{"compound": "GeSiO4", "space_group": "P21/c", "method": "DFT-PBEsol", "cell volume per atom [Å3/atom]": 8.6}
{"compound": "F", "space_group": "C2/m", "system": "under an applied pressure of 3 GPa", "method": "rVV10", "lowest zone-center optical phonon frequency (negative if imaginary) [cm-1]": 103.6}
{"compound": "Ta3Mo2WB6", "space_group": "C2", "method": "DFT-r2SCAN", "cell volume per atom [Å3/atom]": 10.8}
{"compound": "ZnSiN2", "space_group": "I-42d", "system": "+2.4% biaxial strain in the (001) plane, other dimensions held", "method": "DFT-r2SCAN", "mean NN distance [Å]": 1.847, "shortest Si–neighbor distance in the first coordination shell [Å]": 1.766, "longest Si–X distance (X = first-shell neighbor) [Å]": 1.766}
{"compound": "Zn3CdSSe2Te", "space_group": "Pm", "method": "DFT-r2SCAN", "hole eff. mass (directional harmonic avg.) [m0]": 0.266, "highest phonon frequency at q = 0 for the cell used in the calculation [cm-1]": 272.3, "enthalpy of mixing ΔH_mix from the Amm2 end members Cd4SSe2Te and Zn4SSe2Te [meV atom⁻¹]": 19.43}
{"compound": "WPtGe", "space_group": "P4/nmm", "method": "SCAN+rVV10", "mean density of states in a window of roughly ±0.2 eV centred on EF [states/eV per atom]": 0.638}
{"compound": "NbV3Pd8", "space_group": "C2/m", "method": "DFT-PBEsol", "a-axis length [Å]": 9.011, "lattice parameter b [Å]": 8.214, "lattice parameter c [Å]": 4.687, "volumetric mass density [g/cm³]": 10.68, "mean NN distance [Å]": 2.668, "β angle of the conventional unit cell [deg]": 100.4}
{"compound": "Ca2SiO4", "space_group": "Fddd", "method": "DFT-PBEsol", "θD from elastic constants [K]": 542.1}
{"compound": "CoS", "space_group": "P63/mmc", "system": "same cell size and shape as TaS", "method": "mBEEF", "mean density of states in a window of roughly ±0.2 eV centred on EF [states/eV per atom]": 0.454, "⟨vF⟩ [10⁵ m/s]": 2.858, "near-EF spin polarization [%]": 86.34, "maximum local spin moment [μB]": 1.261}
{"compound": "Ba2CoO3", "space_group": "Immm", "method": "DFT-PBEsol", "net magnetic moment μ [Bohr magnetons per atom]": 0.26}
{"compound": "NbRuGe", "space_group": "P-6m2", "method": "SG4", "basal-plane ρλ [10⁻¹⁶ Ω m²]": 14.58, "ρλ along the c-axis [10⁻¹⁶ Ω m²]": 6.229}
{"compound": "Nb6PtAl", "space_group": "Pm-3", "method": "DFT-r2SCAN", "ΔEf [eV atom⁻¹]": -0.36}
{"compound": "Mn2CoAl", "space_group": "F-43m", "method": "N12", "remark": "doubtful", "lowest zone-center optical phonon frequency (negative if imaginary) [cm-1]": 282.9}
{"compound": "In2GaN3", "space_group": "P-3m1", "system": "on the lattice of Sc2GaN3", "method": "PBEsol0", "calculated bandgap energy [eV]": 2.35}
{"compound": "RbMg4Sb3", "space_group": "P4/mmm", "system": "under an applied pressure of 2 GPa", "method": "BLYP", "remark": "without LO-TO splitting", "ω_max(Γ) [cm-1]": 275}
{"compound": "Ba2LaTaO6", "space_group": "R-3", "system": "(0001) in-plane biaxial strain of -3%, no out-of-plane cell relaxation", "method": "DFT-PBEsol", "remark": "without LO-TO splitting", "ω_max(Γ) [cm-1]": 834}